First-principles data

r²SCAN run on Al3NP2 in P63mc, neutral vacant Al site (VAl) (next to 1 N), 48-atom cell finished: largest shift of a host atom = 0.198 Å
r²SCAN run on Ta5V5Si6 in Amm2, neutral interstitial N atom (N(i)), 32-atom cell finished: largest shift of a host atom = 0.168 Å
r²SCAN run on ZrInSb2 in Amm2, neutral interstitial H atom (H(i)), 24-atom cell finished: largest shift of a host atom = 0.159 Å
r²SCAN run on LiReO3 in R3c, neutral Re-on-Li antisite, 40-atom cell finished: largest shift of a host atom = 0.287 Å